r2SCAN-D4//ωB97X-D3(BJ) gives the loss of H⁻ from RuH(CO) on gas-phase electron attachment to leave neutral Ru(CO) (remark: not checked against measurements) a thermodynamic threshold energy at 0 K of 2.16 eV. HSE06 hybrid DFT gives polar orthorhombic (Pca21) Hf0.5Zr0.5O2 with Co on 3.12% of the cation sites and compensating vacancies on 1.56% of the O sites (stress-free, one quasi-random Zr16Hf15CoO63 cell) a tr(ε^S)/3 (static, relative) of 22.7, a static k value along the long a-axis at fixed strain of 19.6, a static dielectric constant along b at fixed strain of 24.0 and a static dielectric constant parallel to the polarization axis c at constant strain of 24.3.